DFT results

formula  symmetry  functional  result
HfCu<sub>2</sub>Zn<sub>10</sub>  Fmmm, #69  DFT-r2SCAN  electrons per atom (filled shells, Hf 5d) 3.9; band centre from the Fermi level (filled shells, Hf 5d) -2.02 eV; electrons per atom (filled shells, Cu 3d) 9.8; band centre from the Fermi level (filled shells, Cu 3d) -3.43 eV; electrons per atom (filled shells, Zn 3d) 10; band centre from the Fermi level (filled shells, Zn 3d) -7.73 eV
CuNiS<sub>2</sub>  P-4m2, #115  DFT-r2SCAN  electrons per atom (filled shells, Cu 3d) 9.6; band centre from the Fermi level (filled shells, Cu 3d) -2.63 eV; electrons per atom (filled shells, Ni 3d) 8.5; band centre from the Fermi level (filled shells, Ni 3d) -2.60 eV; electrons per atom (filled shells, S 3p) 4.8; band centre from the Fermi level (filled shells, S 3p) -4.01 eV
LiBa3IrO6  C2/c  DFT-r2SCAN  electrons per atom (filled shells, Ba 5p) 5.8; band centre from the valence band top (filled shells, Ba 5p) -11.91 eV; electrons per atom (filled shells, Ir 5d) 6.3; band centre from the valence band top (filled shells, Ir 5d) -4.32 eV; electrons per atom (filled shells, O 2p) 5.1; band centre from the valence band top (filled shells, O 2p) -2.97 eV
C<sub>14</sub>H<sub>10</sub>F<sub>3</sub>NO  P-1, #2  r2SCAN+rVV10  electrons per atom (filled shells, N 2p) 3.7; band centre from the valence band top (filled shells, N 2p) -5.97 eV; electrons per atom (filled shells, F 2p) 5.1; band centre from the valence band top (filled shells, F 2p) -6.14 eV
BaB2S3O13  Pnma  DFT-r2SCAN  electrons per atom (filled shells, Ba 5p) 6.0; band centre from the valence band top (filled shells, Ba 5p) -9.72 eV; electrons per atom (filled shells, B 2p) 1.1; band centre from the valence band top (filled shells, B 2p) -7.05 eV; electrons per atom (filled shells, S 3p) 1.3; band centre from the valence band top (filled shells, S 3p) -6.45 eV
TlPbInF<sub>6</sub>  Imma, #74  DFT-r2SCAN  electrons per atom (filled shells, Tl 6s) 1.9; band centre from the valence band top (filled shells, Tl 6s) -1.99 eV; electrons per atom (filled shells, Tl 6p) 0.3; band centre from the valence band top (filled shells, Tl 6p) -2.54 eV; electrons per atom (filled shells, Pb 6s) 1.9; band centre from the valence band top (filled shells, Pb 6s) -4.59 eV
C<sub>12</sub>H<sub>12</sub>AgK<sub>5</sub>N<sub>2</sub>O<sub>22</sub>S<sub>4</sub>  P-1, #2  r2SCAN+rVV10  electrons per atom (filled shells, S 3p) 1.5; band centre from the valence band top (filled shells, S 3p) -6.99 eV
TiMoNi<sub>6</sub>  Pmm2, #25  DFT-r2SCAN  electrons per atom (filled shells, Ti 3d) 3.0; band centre from the Fermi level (filled shells, Ti 3d) -2.61 eV; electrons per atom (filled shells, Mo 4d) 5.4; band centre from the Fermi level (filled shells, Mo 4d) -3.37 eV; electrons per atom (filled shells, Ni 3d) 8.8; band centre from the Fermi level (filled shells, Ni 3d) -2.23 eV